Computed values

When a Sc substitutional on Sn in cubic perovskite barium stannate (site fraction 1/8) is calculated with GGA-PBEsol (remark: doubtful), the net spin magnetic moment per cell is 0.273 Bohr magnetons and the maximum local spin moment is 0.024 Bohr magnetons.
When a neutral vacancy on the Ga sublattice in AlGaBN₃ in P2₁ (36-atom simulation cell) is calculated with r²SCAN, the net spin magnetic moment per cell is 3 Bohr magnetons and the maximum local spin moment is 0.515 Bohr magnetons.
We ran PBE0 on a Fe substitutional on Ru in Al₂Ru₃La₅ in I2₁3 (site fraction 1/12) and found that its net spin magnetic moment per cell is 2 Bohr magnetons and its maximum local spin moment is 2.721 Bohr magnetons.
When a Lu substitutional on vanadium in scheelite-type scandium vanadate (site fraction 1/8) is calculated with TASK, the net spin magnetic moment per cell is 2 Bohr magnetons and the maximum local spin moment is 0.286 Bohr magnetons.
When a neutral vacancy on the F sublattice in CrLi₂O₂F in P3̄m1 (24-atom simulation cell) is calculated with WC (remark: not the ground state), the net spin magnetic moment per cell is 11 Bohr magnetons and the maximum local spin moment is 2.368 Bohr magnetons.
When a Mn substitutional on Co (next to 6 Co and 6 Cu) in Cu₃NiCo₄ in R3̄m (site fraction 1/16) is calculated with GGA-PBEsol (remark: doubtful), the net spin magnetic moment per cell is 28.18 Bohr magnetons.
We ran GGA-PBEsol on Re substituting for Cu in stannite Cu2HgGeS4 in I-42m (1 in 8) (remark: doubtful: the moment doesn't fit the electron count, so bands are partly filled on this k-mesh) and found that its net spin magnetic moment per cell is 0.659 Bohr magnetons and its maximum local spin moment is 0.199 Bohr magnetons.
We ran r²SCAN on a Re substitutional on vanadium in tetragonal scheelite bismuth vanadate in I4₁/a (site fraction 1/4) and found that its net spin magnetic moment per cell is 2 Bohr magnetons and its maximum local spin moment is 1.133 Bohr magnetons.
We ran GGA-PBEsol on a neutral vacancy on the Sc sublattice in In₃Sc₂YN₆ in P4/mmm (48-atom simulation cell) (remark: doubtful: the moment doesn't fit the electron count, so bands are partly filled on this k-mesh) and found that its net spin magnetic moment per cell is 2.036 Bohr magnetons and its maximum local spin moment is 0.187 Bohr magnetons.
We ran GGA-PBEsol on an As substitutional on S (site 3 of 3) in SnCuLa₃S₇ in P6₃ (site fraction 1/28) and found that its net spin magnetic moment per cell is 1 Bohr magnetons and its maximum local spin moment is 0.239 Bohr magnetons.
When a Ge substitutional on P in TiSrP₂O₈ in C2/c (site fraction 1/8) is calculated with GGA-PBEsol, the net spin magnetic moment per cell is 1 Bohr magnetons and the maximum local spin moment is 0.321 Bohr magnetons.
When Cu substituting for Ge (site 3 of 3) in CaGe2O5 in P-1 (1 in 8) is calculated with r²SCAN, the net spin magnetic moment per cell is 3 Bohr magnetons and the maximum local spin moment is 1.010 Bohr magnetons.
When Sb substituting for Ca (site 2 of 2) in two-layer pseudowollastonite (CaSiO3) in C2/c (1 in 6) is calculated with LDA, the net spin magnetic moment per cell is 0.998 Bohr magnetons and the maximum local spin moment is 0.327 Bohr magnetons.
When a neutral Al vacancy in AlB3N4 in P-43m (64-atom cell) is calculated with N12, the net spin magnetic moment per cell is 3 Bohr magnetons and the maximum local spin moment is 0.501 Bohr magnetons.
We ran r2SCAN+rVV10 on an Au substitutional on Pd (site 2 of 2) in Pd₂P₂O₇ (palladium pyrophosphate) in C2/c (site fraction 1/8) and found that its net spin magnetic moment per cell is 1 Bohr magnetons and its maximum local spin moment is 0.549 Bohr magnetons.
We ran GGA-PBEsol on Pb substituting for Al (site 1 of 2) in In4Al2P3As3 in P3m1 (1 in 8) (remark: doubtful: the moment doesn't fit the electron count, so bands are partly filled on this k-mesh) and found that its net spin magnetic moment per cell is 0.556 Bohr magnetons and its maximum local spin moment is 0.071 Bohr magnetons.
We ran GGA-PBEsol on a Ca substitutional on Y (site 1 of 2) in Sc₃Y₂LaO₉ in P1 (site fraction 1/4) (remark: doubtful: it relaxed to a cell whose proportions differ from the given one's by over 8%) and found that its net spin magnetic moment per cell is 0.999 Bohr magnetons and its maximum local spin moment is 0.218 Bohr magnetons.
We ran HSE on Sb substituting for P in GdNiP in P63/mmc (1 in 12) and found that its net spin magnetic moment per cell is 86.83 Bohr magnetons and its maximum local spin moment is 7.159 Bohr magnetons.
When Au substituting for Zn in Cd2ZnS2Se in Cm (1 in 5) is calculated with GGA-PBEsol (remark: doubtful: it relaxed to a cell whose proportions differ from the given one's by over 8%), the net spin magnetic moment per cell is 0.250 Bohr magnetons and the maximum local spin moment is 0.065 Bohr magnetons.
When Cd substituting for In in InAl2NP2 in Imm2 (1 in 5) is calculated with r²SCAN (remark: doubtful), the net spin magnetic moment per cell is 0.258 Bohr magnetons and the maximum local spin moment is 0.019 Bohr magnetons.
We ran LDA on I substituting for Se (3-fold site) in Na2TaVSe4 in P-6m2 (1 in 16) (remark: doubtful) and found that its net spin magnetic moment per cell is 1.015 Bohr magnetons and its maximum local spin moment is 1.335 Bohr magnetons.
When a Cr substitutional on W in Ti₂WSiC₄ in P3m1 (site fraction 1/4) is calculated with r2SCAN+rVV10, the net spin magnetic moment per cell is 2.037 Bohr magnetons and the maximum local spin moment is 1.825 Bohr magnetons.
When a neutral Li interstitial defect in AlIn₅Sb₆ in P3m1 (36-atom simulation cell) is calculated with GGA-PBEsol (remark: doubtful), the net spin magnetic moment per cell is 0.106 Bohr magnetons and the maximum local spin moment is 0.010 Bohr magnetons.
We ran r²SCAN on a neutral Cu interstitial in Na2MnSnSe4 in P-4 (32-atom cell) (remark: doubtful) and found that its net spin magnetic moment per cell is 0.333 Bohr magnetons and its maximum local spin moment is 4.386 Bohr magnetons.